Simulation summary

[PBEsol] diffusion of the pair of substitutional Si and a vacancy on Ni sites along the Σ7 (321)[-111] symmetric tilt grain boundary in CsCl-type NiAl (remark: not checked against measurements; a path might leave an antisite behind): ΔE_m ([-111]) = 1.97 eV, ΔE_m ([1-45]) = 2.32 eV
[RPBE on r2SCAN geometries] NiSi2 (nickel disilicide) (Fm-3m), interstitial palladium diffusion (remark: not checked against measurements): migration barrier in all three dimensions = 1.40 eV, transition-state solution energy of Pd, highest saddle, vs. elemental bulk Pd = 2.76 eV
[PBEsol on r2SCAN geometries] W (Pm-3n), Pd migration by the interstitial mechanism (remark: not checked against measurements; activation energies built on it missed their lab check): migration barrier in all three dimensions = 0.41 eV
[r2SCAN] zinc-blende ZnS (F-43m), Mg migration by the interstitial mechanism, path: the lowest for long-range travel, charge +2 (remark: not checked against measurements): migration barrier E_m = 0.91 eV
[RPBE] Si monovacancy on the mixed Ca–Si termination of R-3m CaSi2(10-11), ideal cut, lowest-energy termination (remark: the same calculation in r2SCAN missed its lab check on pure metals' adatoms; may depend on the cell's size; uses lower magnetic states in which it wasn't relaxed; this ideal face wouldn't be stable in equilibrium): migration energy E_m for motion along [010] = 0.99 eV, Q_∥ (E_f + E_m) for diffusion parallel to [010], stoichiometric crystal at 300 °C = 1.44 eV
[optB86b-vdW on r2SCAN geometries] NbSi2 (niobium disilicide) (P6_222), vacancy-mediated titanium diffusion, on Nb's site, paired with a vacancy of Nb (remark: not checked against measurements; an upper bound; activation energies built on it missed their lab check): migration barrier E_m (∥ [001]) = 4.58 eV, E_m (3D), upper bound = 4.89 eV, E_saddle,max (solute hops) − E_min (solute–vacancy pair) = 4.07 eV
[RPBE on r2SCAN geometries] Ti (P63/mmc), Na migration by the vacancy mechanism, on Ti's site, paired with a vacancy of Ti (remark: not checked against measurements; a structure wasn't relaxed in its final electronic state): migration barrier in all three dimensions = 0.73 eV, E_saddle,max (solute hops) − E_min (solute–vacancy pair) = 0.16 eV, binding energy of the solute–vacancy pair (positive values mean binding) = 0.37 eV
[r2SCAN] HfC (hafnium carbide) (Fm-3m), vacancy-mediated palladium diffusion, on Hf's site, paired with a vacancy of Hf (remark: not checked against measurements; a lower path may be missing; activation energies built on it missed their lab check): migration barrier in all three dimensions = 5.64 eV, E_saddle,max (solute hops) − E_min (solute–vacancy pair) = 3.64 eV